{"formula": "W2Pt2C", "sg": "#194", "xc": "r2SCAN", "magnetic moment [μB/atom]": 0.00}